Simulation summary

Crystal	Space group	Theory	Result
Rh2IrSe6	C2/m	r2SCAN	g(EF) 0.20 per eV per atom
V3Sb(PO4)6	P1	r2SCAN	average partial charge on vanadium by Bader partitioning 2.40 e; average partial charge on antimony by Bader partitioning 3.28 e; average partial charge on phosphorus by Bader partitioning 3.91 e; average partial charge on oxygen by Bader partitioning -1.42 e
MgTi4S8	C2/m	r2SCAN	width of the hyperbolic region 0.50 eV; avg. Im ε_inter for λ from 800 to 2500 nm 3.5
La2Pt4Sn3Bi	P-4m2	r2SCAN	N(EF) including spin-orbit coupling 0.58 per eV per atom